Calculations on CsCl-type CsAu (space group Pm$\bar{3}$m, no. 221) (at p = 2 GPa) with r2SCAN yield a hole effective mass (harmonic mean over directions) of 0.149 m₀.
With PBEsol, we obtain for a sheet of PbHgSe2 (-1.5% biaxial strain in its plane) a hole effective mass (harmonic mean over directions) of 0.116 m₀, an elastic strain energy of 3.665 meV/atom and a mean normal membrane stress (tension positive) of -0.980 N/m.